Q: What does DFT-r2SCAN give for LuCu6O8I (space group Fm-3m)?
A: The DOS(E<sub>F</sub>) is 0.22 per eV per atom.

Task: estimate the DFT-r2SCAN result for Ba<sub>2</sub>RhPtGa (space group P4/nmm).
Answer: DOS(E<sub>F</sub>) 0.49 per eV per atom

Task: estimate the DFT-r2SCAN result for SrCu<sub>6</sub>Ga<sub>4</sub> (space group P-6m2).
Answer: DOS(E<sub>F</sub>) 0.36 per eV per atom

Q: What does DFT-r2SCAN give for SrAg<sub>3</sub>Sn (space group Cm)?
A: The DOS(E<sub>F</sub>) is 0.36 per eV per atom.

Q: What does DFT-r2SCAN give for ZrPdAuAl (space group P63mc)?
A: The DOS(E<sub>F</sub>) is 0.63 per eV per atom.

Q: What does DFT-r2SCAN give for V<sub>3</sub>WCr (space group C2/m)?
A: The DOS(E<sub>F</sub>) is 1.02 per eV per atom.

Q: What does DFT-r2SCAN give for Sc<sub>3</sub>TaNb<sub>2</sub>C<sub>6</sub> (space group C2/m)?
A: The DOS(E<sub>F</sub>) is 0.13 per eV per atom.

Q: What does DFT-r2SCAN give for CaMg2Cu4 (space group I4/mmm)?
A: The DOS(E<sub>F</sub>) is 0.35 per eV per atom.